Simulation summary

Crystal  Space group  Case  Functional  ΔE_sub [eV]
MoN3TaW  P3  substitutional ruthenium on the molybdenum site, site fraction 1/6  PET-OMat-S (machine-learned potential)  1.27
BBiO3  P21/c  substitutional selenium on the oxygen site (site 1 of 3), site fraction 1/24  DFT-r2SCAN  4.05